Simulation summary

Q: What does r2SCAN+U give for B2FeO4 (No. 82)?
A: The lowest optical vibration is 173 cm⁻¹.